Simulation summary

## hexagonal gallium(III) nitride, hydrogen at an interstitial site neighboring substitutional manganese on the gallium site (H_i–Mn_Ga), charge +1, spin 2, about Cs symmetry, nucleus: Ga with 4 N at 1.94 to 1.97 Å, 3.34 Å from the atom with the most spin, mean of 2 alike
r²SCAN on HSE06 geometries results
remark: the isotropic part lacks core polarization; in a test radical the isotropic part was over 25% off the all-electron value
⁶⁹Ga isotropic hyperfine coupling: 25.8 MHz
Ga-69 dipolar hyperfine constant A_dip (A∥ = A_iso + 2A_dip): 1.29 MHz